Simulation summary

formula  symmetry  functional  remark  formation energy [eV atom⁻¹]  lab value
BaYF5  P4/mmm  r2SCAN  -  -4.37  -
W3Mo3Rh2  #115  PBEsol  -  0.09  -
Pd2Ag2Al  #139  mBEEF  -  -0.57  -
V2Cu2C  #166  r2SCAN  -  -0.18  -
YRh2NiB  P4/mmm  optB88-vdW  -  -0.76  -
PbBi2S4  #166  r2SCAN+rVV10  -  -0.56  -
YHfZr  #156  SevenNet-l3i5 (machine-learned potential)  -  0.10  -
In5Ga2P5As2  #160  LDA  doubtful: it includes the strain energy of another functional's geometry  -0.24  -
Pd2AsTe  #187  r2SCAN  -  -0.30  -
Sr6Ir3Zn2Cd  #8  AM05  doubtful: it includes the strain energy of another functional's geometry  -0.17  -
ScInCdSe3  #63  r2SCAN  -  -1.08  -
Rb4AuBr3  Cmmm  rSCAN  doubtful: it includes the strain energy of another functional's geometry  -1.59  -
TlMgYCl6  #149  PBEsol  -  -1.92  -
α-cristobalite SiO2  -  r2SCAN  -  -3.05  formation enthalpy = -3.142 eV/atom (α-cristobalite, 298 K)
Al4BiSb3  I4mm  HSE06+D3(BJ)  -  0.03  -
In2ZrN2  #166  LDA  doubtful: it includes the strain energy of another functional's geometry  -0.78  -
Ba2RuTlO6  #225  PBEsol  not the ground state  -1.74  -
SrInSn  #186  r2SCAN+rVV10+SOC  -  -0.54  -
YRhC2  #38  r2SCAN+D3(BJ)-ATM+SOC  -  -0.50  -
NaLaRuH6  #216  PET-OMAD-S (machine-learned potential)  -  -0.42  -
Ga2Al2B2Sb5P  C2  LDA  -  0.12  -
layered perovskite Rb2MgF4  -  r2SCAN  -  -3.40  -
PtRhCuAl3  #25  HSE06  -  -0.46  -
BaMg4La  F-43m  LAK  -  -0.10  -